Calculated properties

Compound; Space group; System; Method; Remark; Wavenumber of the lowest-lying optical phonon at the Brillouin zone centre (negative if imaginary) [cm⁻¹]
Ca2RhPt3; R-3m; -; hybrid DFT (HSE06); -; 76.52
NaUO4; R-3m, No. 166; (0001) biaxial strain, ε = +1.2%; DFT (PBEsol); -; 115.4
MnCoF6; R-3; -; DFT (PBEsol); -; 134.0
C5H12N2S; P2_1/c, No. 14; -; HSE06+D3(BJ); -; 34.31
NbPt8; I4/mmm, No. 139; -; MACE-MPA-0 (machine-learned potential); -; 77.78
LaCuF6; R-3, No. 148; -; SevenNet-l3i5 (machine-learned potential); doubtful: it relaxed to a cell whose proportions differ from the given one's by over 8%; 58.73
CuLi2IrH6; P-3m1, No. 164; -; SevenNet-0 (machine-learned potential); -; -48.73
In2Al3AsSb4; R3m, No. 160; -; PET-OMat-S (machine-learned potential); -; 27.35